HfTaNb$_2$N$_4$ [#156] (P3m1 order with 10% unlike pairs) was studied in r²SCAN, where its ΔE relative to the P$\bar{6}$m2 ordered structure (40% unlike pairs) equals 1.009 meV/atom.